First-principles data

Bi₂Sn₂Te₅ (P3̄m1); the RPA on parting layers (on PBEsol's orbitals, with r2SCAN+rVV10's spacing and relaxation); exfoliation energy in the random phase approximation 16.3 meV/Å^2